| crystal | symmetry | system | theory | remark | result |
|---|---|---|---|---|---|
| Mg7Zn | #187 | +1% uniaxial strain along [1-100] | HSE12s | - | calculated band gap 0.00 eV |
| Al3BiGaP3 | #160 | - | DFT-PBEsol | doubtful: the gap is so narrow that the bands may be inverted | mh* (harmonic average over directions) 0.212 m₀ |